First-principles data

* Ga2PbBr6 (R3): PET-OMat-S+D3(BJ) (machine-learned potential) volume 33 Å³/atom
* Al2C3 (C2/m): DFT (PBEsol) (remark: doubtful: it relaxed to a cell whose proportions differ from the given one's by over 8%) volume 9 Å³/atom